Simulation summary

compound; symmetry; case; functional; remark; impurity–vacancy binding energy (positive if attractive) [eV]
NiSi; Pnma; vacancy-mediated migration of Mo, replacing nickel, paired with a nickel vacancy, b the shortest and c the longest axis; PBEsol on r2SCAN geometries; not checked against measurements; 0.16
CuAl2; I4/mcm; vacancy-mediated migration of Na, replacing aluminum, with an aluminum-site vacancy as its partner; r2SCAN; not checked against measurements; 0.96
ZrN; Fm-3m; Co migration by the vacancy mechanism, on Zr's site, paired with a vacancy of Zr; optB86b-vdW on r2SCAN geometries; not checked against measurements; 0.11
TiN; Fm-3m; vacancy-mediated migration of Cu, replacing titanium, with a titanium-site vacancy as its partner; RPBE on r2SCAN geometries; not checked against measurements; 0.00
WSi2; I4/mmm; vacancy-mediated migration of Mo, replacing tungsten, with a tungsten-site vacancy as its partner; PBEsol on r2SCAN geometries; "not checked against measurements; may not be converged with the cell's size; a structure wasn't relaxed in its final electronic state"; 0.02
ZrB2; P6/mmm; vacancy-mediated migration of Al, replacing zirconium, with a zirconium-site vacancy as its partner; RPBE on r2SCAN geometries; "not checked against measurements; may not be converged with the cell's size"; 0.04
NiAl; Pm-3m; vacancy-mediated migration of Mn, replacing nickel, with a nickel-site vacancy as its partner; RPBE on r2SCAN geometries; not checked against measurements; 0.05
MoSi2; I4/mmm; vacancy-mediated migration of Ge, replacing silicon, with a silicon-site vacancy as its partner; optB86b-vdW on r2SCAN geometries; "not checked against measurements; may not be converged with the cell's size"; 0.20
TaSi2; P6222; vacancy-mediated migration of Au, replacing silicon, with a silicon-site vacancy as its partner; RPBE on r2SCAN geometries; not checked against measurements; 0.06
RuAl; Pm-3m; vacancy-mediated migration of W, replacing aluminum, with an aluminum-site vacancy as its partner; optB86b-vdW on r2SCAN geometries; "not checked against measurements; the vacancy wasn't relaxed in its final electronic state"; -0.10
HfB2; P6/mmm; vacancy-mediated migration of Cu, replacing hafnium, with a hafnium-site vacancy as its partner; optB86b-vdW on r2SCAN geometries; "not checked against measurements; may not be converged with the cell's size"; -0.14
Ti2N; P42/mnm; vacancy-mediated migration of Ni, replacing titanium, with a titanium-site vacancy as its partner; r2SCAN; not checked against measurements; 0.54
ZrC; Fm-3m; Cu migration by the vacancy mechanism, on Zr's site, paired with a vacancy of Zr; RPBE on r2SCAN geometries; not checked against measurements; 3.38
TiSi2; Fddd; vacancy-mediated migration of Mo, substitutional on the Ti site, paired with V_Ti, lattice parameters a < b < c; PBEsol on r2SCAN geometries; not checked against measurements; 0.11
Mo2C; Pbcn; vacancy-mediated migration of Al, substituting for Mo, with an Mo vacancy partner, cell setting a < c < b; r2SCAN; not checked against measurements; 0.09
HfN; Fm-3m; Na migration by the vacancy mechanism, on Hf's site, paired with a vacancy of Hf; PBEsol on r2SCAN geometries; not checked against measurements; 0.01
TiAl3; I4/mmm; vacancy-mediated migration of Ta, replacing aluminum, with an aluminum-site vacancy as its partner; PBEsol on r2SCAN geometries; "not checked against measurements; a lower, disordered structure isn't counted; the host rearranges differently round the pair and the lone vacancy"; 0.36
Al3Sc; Pm-3m; vacancy-mediated migration of Ir, replacing aluminum, with an aluminum-site vacancy as its partner; optB86b-vdW on r2SCAN geometries; not checked against measurements; -0.11
TiAlN2; I41/amd; vacancy-mediated migration of Mn, ordered compound, not a random alloy, X_N–V_N pair (X = migrating atom); optB86b-vdW on r2SCAN geometries; not checked against measurements; 0.80
MoP; P-6m2; Ru migration by the vacancy mechanism, on P's site, paired with a vacancy of P; optB86b-vdW on r2SCAN geometries; "not checked against measurements; the host rearranges differently round the pair and the lone vacancy"; 0.97
TaC; Fm-3m; vacancy-mediated migration of Ag, replacing carbon, with a carbon-site vacancy as its partner; optB86b-vdW on r2SCAN geometries; not checked against measurements; 0.12